clean α-Al2O3(0001) surface, N atom (in C2H6N; bonded to 2 C, and to Al of the surface) of the adsorbed product of the step SiMe3(NMe2) → SiMe3* + NMe2*, surface coverage 0.73 nm⁻² | r²SCAN on r²SCAN+rVV10 geometries (remark: the product may have lower forms) | N Bader charge (ground state): -1.46 e | Bader charge on N in the core-hole state, including the charge of the hole: -1.29 e | Bader electron gain ΔN of the adsorbate in response to core ionization (overestimates the transferred charge): 0.13
amorphous In-Ga-Zn-O (In:Ga:Zn = 2:1:3), O atom (bonded to 1 In, 1 Ga and 1 Zn; 3.82 Å from the defect) at an O vacancy (charge 0; the missing O was bonded to 1 In and 2 Zn; nearest metals In at 1.2 Å, Zn at 2.3 Å, Zn at 2.4 Å, In at 3.0 Å and Zn at 3.1 Å) | r²SCAN (remark: such values missed their lab check; a learned potential made the glass; includes a lasting rearrangement of the glass) | ¹⁷O quadrupolar coupling constant C_Q: 4.82 MHz | asymmetry parameter η of the electric field gradient tensor: 0.67
TiN(111), with a full layer of F in the places of the next N | r²SCAN ΔSCF on r²SCAN+rVV10 geometries (remark: its lab check passed, but had no case like this; an idealized termination; its calibration, in a metal, may not carry over) | Ti 2p3/2 XPS binding energy in the bulk interior, Fermi-level referenced and calibrated to a single measured line: 454.73 eV
Zn/Ti co-doped zinc-blende AlN (12.5% Zn and 12.5% Ti, as fractions of cation sites), cell and ions relaxed to zero stress, single Al36Zn6Ti6N48 SQS cell | r²SCAN (remark: not checked against measurements) | energy relative to the wurtzite-type (B4) structure: 12.9 meV per formula unit
the gas-phase dissociative electron attachment e⁻ + Zr(iPr)Cl3 → Zr(iPr)Cl2 + Cl⁻ | B2GP-PLYP-D3(BJ)//ωB97X-D3(BJ) (remark: not checked against measurements) | reaction threshold energy from thermochemistry at 0 K: 1.62 eV
β-Si3N4 (space group P63/m), interstitial O next to interstitial O, charge -1, spin 1/2, about C1 symmetry, nucleus: O with 2 Si at 1.64 to 1.69 Å, part of the defect, 2.24 Å from the atom with the most spin | r²SCAN on HSE06 geometries (remark: in a test radical the isotropic part was over 25% off the all-electron value) | isotropic ¹⁷O HFCC: -34.0 MHz | ¹⁷O anisotropic HFCC A_aniso (A∥ = A_iso + 2A_aniso): -16.1 MHz
amorphous In-Ga-Zn-O (In:Ga:Zn = 3:2:1), 102 O atoms, quenched, defect-free, sample ID 2 | r²SCAN with semicore states (remark: such values missed their lab check; a learned potential made the glass) | avg. ¹⁷O QCC magnitude (C_Q, all sites): 3.79 MHz | magnitude of the ¹⁷O quadrupole coupling constant C_Q averaged over the 55 atoms with 3 metal nearest neighbors: 4.84 MHz | magnitude of the ¹⁷O quadrupole coupling constant C_Q averaged over the 46 atoms with 4 metal nearest neighbors: 2.61 MHz
first transition state in the aqueous cleavage of the Si-O bond of Si(OH)-O at a corner of the cage Si4O6, whose other corners bear H (a cluster model of SiO2) by HF2⁻, 3 further explicit waters, etchant at 1 mol/L, associative path; at this point: Si-F forms | ωB97M-V/SMD//B3LYP-D4 | Si-O Wiberg bond order (bond to the leaving group): 0.66 | IAO net charge q(Si) of the central atom: 1.89 e | IAO charge q(O) of the leaving atom: -1.01 e | Si-F WBO (bond being formed): 0.18
gas-phase DEA channel SnF$_4$(thf) + e⁻ → F⁻ + SnF$_3$(thf), thf: tetrahydrofuran | r²SCAN-D4//ωB97X-D3(BJ) (remark: not checked against measurements) | reaction threshold energy from thermochemistry at 0 K: 1.48 eV
the gas-phase dissociative electron attachment e⁻ + NbOCl2 → NbOCl + Cl⁻ | r²SCAN-D4//ωB97X-D3(BJ) (remark: not checked against measurements) | reaction threshold energy from thermochemistry at 0 K: 1.33 eV
the Σ17 (530)[001] symmetric tilt grain boundary in CsCl-type NiAl | r²SCAN | d_min(Al-Al): 2.60 Å | minimum Al–Ni separation: 2.35 Å | d_min(Ni-Ni): 2.38 Å
H3O⁺-promoted acid hydrolysis of the Si-F bond of the halogen-etched Si model cluster Si(SiH3)3-F in water, 1 further explicit water, etchant at 1 mol/L, direct path with no adduct | PBE0-D3(BJ)/SMD//B3LYP-D4 (remark: this method missed its lab check; rough, as its top isn't a saddle; with so few waters the separated reactants lie too high, so the etchant seems too reactive) | free energy of activation ΔG_act (25 °C, max. rise from reactants or any prior minimum): 106.7 kJ/mol | log10 of the reaction rate per bond in 1/s from the Eyring equation at 25 °C with 1 M etchant: -5.9
melt-quenched amorphous InGaZnO4 (quench rate 3 K/ps), Ga atom (bonded to 4 O; 3.62 Å from the defect) at an O vacancy holding one H (charge +1; as H on metal; the missing O was bonded to 3 In; nearest metals In at 1.9 Å, In at 2.2 Å, In at 2.3 Å, Ga at 2.9 Å and Ga at 3.5 Å) | r²SCAN (remark: such values missed their lab check; a learned potential made the glass; the sign means little, as η is near 1) | NQCC C_Q for Ga-71: -21.9 MHz | asymmetry parameter η of the electric field gradient tensor: 0.92
CH2CH* dissociation into CH2* and CH* on Ni(111) | rev-vdW-DF2 | C–C distance at the transition state (breaking bond): 1.93 Å | rigid-slab imaginary frequency at the first-order saddle point, given as a positive number: 466 1/cm | q_ads(TS), net Bader charge: -0.64 e | ZPE correction to E_a,fwd: -0.09 eV
Cu(111) (clean surface), reaction [C2H3O2]* + AlMe3 → Me* + [C2H3O2]AlMe2* (AlMe3 = trimethylaluminium) at a full inhibitor layer of acetic acid (bound by AcOH → C2H3O2* + ½ H2; 6.7 per nm²), less one molecule per cell,, cell footprint 1.48 nm², gas pressure set to 10 Pa | transition-state theory on optB88-vdW//r²SCAN+rVV10 (remark: not checked against measurements; with estimated vibrations) | log10 of the net turnover frequency in s⁻¹ at 150 °C, neglecting competing reactions: 3.3 | log10 of the net turnover frequency in s⁻¹ at 250 °C, neglecting competing reactions: 2.7 | log10 of the net turnover frequency in s⁻¹ at 350 °C, neglecting competing reactions: 2.3
bare W(110) slab, F atom (in F4Mo; bonded to Mo, and to W of the surface; one of 3 alike) of reacted MoF6 (split into F4Mo (on W) and 2 × F (on W)), surface coverage 0.88 nm⁻² | r²SCAN on r²SCAN+rVV10 geometries (remark: other products may be lower) | F Bader charge (ground state): -0.69 e | Bader charge on F in the core-hole state, including the charge of the hole: -0.04 e | Bader electron gain ΔN of the adsorbate in response to core ionization (overestimates the transferred charge): 0.64 | initial-state ΔBE(F 1s) range across like atoms (max − min): 0.34 eV
gaseous HfF4(PMe3), name: tetrafluoro(trimethylphosphine)hafnium | B2GP-PLYP-D3(BJ)//ωB97X-D3(BJ) (remark: not checked against measurements) | ionization energy without geometry relaxation: 9.90 eV | adiabatic ionisation energy: 8.50 eV
adatom of molybdenum on (111)-oriented b.c.c. molybdenum, larger supercell (135 sites), unreconstructed surface | RPBE (remark: not checked against measurements; this ideal face wouldn't be stable in equilibrium) | E^f with respect to bulk: 0.18 eV
SiO2-covered Si(001) (model #2), O atom (bonded to 2 Si at 1.62 Å with an angle of 139°; 5.4 Å into the amorphous SiO2 from the interface) in a stack | r²SCAN ΔSCF on HSE06 geometries (remark: atoms' shifts narrowly missed their lab check; one small model of the interface) | core-level shift (CLS) of O 1s from its mean binding energy at interior sites of the amorphous SiO2: 0.07 eV
Si(100)-(2×1), with one OH and one H on each dimer, and every OH on the same side of the row, surface O atom (bonded to 2 Si; accepting an H bond from O; 0.9 Å below the adsorbate-free surface's top heavy atom) beside reacted XeF2 (split into Xe (with no bond to the surface) and 2 × F (on Si)), coverage 0.85 per nm² | HSE06 ΔSCF on r²SCAN+rVV10 geometries (remark: its lab check passed, but had no case like this; other products may be lower) | O 1s binding energy (referenced to the vacuum level of the adsorbate-free surface, calibrated to one measured line): 535.89 eV
amorphous In-Ga-Zn-O (In:Ga:Zn = 5:1:6), In atom (bonded to 4 O; 3.94 Å from the defect) at an O vacancy holding two H (charge +2; as one H on metal and a hydroxyl; the missing O was bonded to 2 In and 1 Ga; nearest metals Ga at 1.7 Å, In at 2.1 Å, Zn at 3.2 Å, In at 3.3 Å and Zn at 3.4 Å) | r²SCAN (remark: not checked against measurements; a learned potential made the glass; without the cell's charged background, about 0.2 eV higher per unit of positive charge; with the core hole its sign may differ) | initial-state In 1s core-level shift (CLS) from the mean In binding energy in the defect-free film: 0.40 eV | In 1s binding energy shift in the initial-state approximation, relative to the same atom without the defect: -0.17 eV
the reaction RuH2(PF3)4(g) + 3 [AlH(CH3)2]2(g) → RuAl6(s) + 4 PF3(g) + 4 H2(g) + 12 CH3(g) | CCSD(T) with measured sublimation enthalpies and rev-vdW-DF2's formation energy of the solid | enthalpy change of the reaction at 298 K: 22.26 eV
Si0.5Ge0.5(001)-(2×1) at the Si in-plane lattice parameter (ε = −2.0%), otherwise clean, reaction SiH2Cl* → SiH2* + Cl* (decomposition of an adsorbed fragment; the group's Cl moves to a surface Si atom that is three or more bonds from its site, and its Si atom bonds to a surface Ge atom that is two bonds from its site) at the two atoms of one dimer (Si-SiH2Cl and Si-Cl), 2.36 nm² slab cell | r²SCAN+rVV10 (remark: one random arrangement of the alloy; the reference surface relaxed to a lower form) | R(Cl-Si) in the transition-state geometry, new bond: 2.27 Å | R(Si-Ge) in the transition-state geometry, new bond: 3.04 Å | TS bond length of the Si–Cl bond that is cleaved: 2.61 Å | lower bound on the imaginary vibrational wavenumber of the transition state: 184 1/cm
SiH2CH3 adsorbate on Si-terminated RhSi(011) with the MnP structure (lattice axes b < a < c) | optB88-vdW//rev-vdW-DF2 (remark: the same calculation in rev-vdW-DF2 missed its lab check) | E_form (ref. CH4(g), SiH4(g), H2(g)): -0.93 eV
a-InZnO (In:Zn = 1:1), In atom (bonded to 6 O; 2.59 Å from the defect) at interstitial H (charge +1; as a hydroxyl; nearest metals In at 2.6 Å, Zn at 2.6 Å, In at 2.7 Å, In at 2.9 Å and In at 3.0 Å) | LAK on r²SCAN geometries (remark: such values missed their lab check, which had only other elements; a learned potential made the glass; includes a lasting rearrangement of the glass) | C_Q (e²qQ/h) of ¹¹⁵In: -200 MHz
B on the Si sublattice at the Σ5 (210)[001] symmetric tilt GB of NiSi2 with the fluorite structure, Si-site substitution at the loosest site, GB area per solute 1.30 nm² | r²SCAN (remark: not checked against measurements) | segregation energy relative to a substitutional site in bulk NiSi2 (negative = favorable segregation): -0.67 eV
aminated monoclinic HfO2(001), with 3.8 bridging NH2 and 3.8 bridging OH per nm², recoil ejection of OH from the surface, OH launched as a whole with 8.422 eV along the outward normal, its O having 2 bonds to surface Hf and lying 1.69 Å below the outermost atom, 1.06 nm² surface cell, T = 0 K, single trajectory | r²SCAN molecular dynamics | Δz(OH, t = 5.57 fs): 0.54 Å | Δz(OH, t = 11.5 fs): 1.06 Å | Δz(OH, t = 18.05 fs): 1.58 Å | Δz(OH, t = 24.18 fs): 2.01 Å | Δz(OH, t = 32.19 fs): 2.51 Å | Δz(OH, t = 41.8 fs): 3.03 Å
free pair of neutral copper and bismuth atoms, lowest-lying state found, classical elastic scattering, repulsive part of the interaction, vs. relative kinetic energy | scalar-relativistic r²SCAN (remark: not checked against measurements) | σ_m at 100 eV: 4.74 Å² | σ_m at 300 eV: 3.09 Å² | σ_m at 1000 eV: 1.74 Å² | σ_m at 3000 eV: 0.967 Å²
a-InZnO (In:Zn = 1:3), Zn atom (bonded to 5 O; to 4 O without the defect; 2.43 Å from the defect) at interstitial H (charge -1; as a hydroxyl; nearest metals Zn at 2.2 Å, Zn at 2.3 Å, Zn at 2.4 Å, Zn at 2.6 Å and In at 2.8 Å) | r²SCAN (remark: not checked against measurements; a learned potential made the glass; it may ionize in a larger cell; metals trap two of the electrons, and in HSE06 such forms are almost never as stable as charge +1; without the cell's charged background, about 0.2 eV higher per unit of positive charge; with the core hole its sign may differ) | initial-state Zn 1s core-level shift (CLS) from the mean Zn binding energy in the defect-free film: -0.35 eV | Zn 1s binding energy shift in the initial-state approximation, relative to the same atom without the defect: -0.65 eV
indium(III) arsenide, As-site H (HAs), 1E20 defects/cm3 of charge +2, H shifted off its lattice site (interstitial-like, adjacent vacancy), phonon scattering by carriers not included | PBEsol (partly with r²SCAN force constants) + T-matrix and Boltzmann transport (remark: the same calculation in r2SCAN missed its lab check on dopants that give free carriers; the host's gap nearly or wholly closes in this functional) | average mass-only phonon-defect scattering rate at 0.5 THz: 0.030 ns⁻¹ | average mass-only phonon-defect scattering rate at 1 THz: 0.65 ns⁻¹ | average mass-only phonon-defect scattering rate at 1.5 THz: 8.9 ns⁻¹ | average mass-only phonon-defect scattering rate at 2 THz: 13 ns⁻¹
gas-phase dissociative ionization e⁻ + GaF3(OMe2) → GaF3⁺ + Me2O + 2 e⁻ | B2GP-PLYP-D3(BJ)//ωB97X-D3(BJ) (remark: not checked against measurements) | reaction threshold energy from thermochemistry at 0 K: 15.41 eV
benzotriazole adsorbed on α-cristobalite SiO2(101) with 2.4 OSiMe3 and 2.4 OH per nm², associative (non-dissociative) adsorption at 0.61 nm⁻² | r²SCAN+rVV10 (remark: not checked against measurements; distant slab atoms move, so it may depend on the cell's size; one of several forms of this termination) | energy of adsorption, negative when adsorption is favorable: -1.04 eV